Simulation summary

Within PBEsol, WVO4 in I4_1md, No. 109 (+3% uniaxial strain along [100]) is found to have a volume of 10.5 Å³/atom.
Ag2AsOF5 in Imm2 (+1% biaxial strain in the (001) plane) was studied in r2SCAN, where its volume equals 17.1 Å³/atom.